Simulation summary

When Ir(001) on SnO2-ended BaSnO3(001) (cubic perovskite structure) is calculated with r2SCAN+rVV10 with HSE06 band edges, the electron Schottky barrier is 0.740 eV.

When I41/amd YSi2(001) on Fm-3m MgO(100) is calculated with r2SCAN+rVV10 (remark: this method failed a lab check: work of separation), the work per unit area to separate the interface into two free surfaces is 0.480 J m⁻².